DFT results

formula; space group; case; theory; remark; result
luzonite Ga0.75Al0.25As; P-43m; Mg incorporated on the Ga sublattice, chemically ordered alloy; r2SCAN with HSE06 band edges; this method missed its lab check; "highest thermodynamically stable charge state 0.00 e; minimum stable charge q_min -1 e"
BBr2F + HF → BBrF2 + HBr (gas-phase protonolysis); -; -; PBE0-D3(BJ)//ωB97X-D3(BJ); the same calculation in ωB97M-V missed its lab check on activation energies; activation enthalpy at 298 K relative to the separated reactants on the singlet surface 37.0 kJ mol⁻¹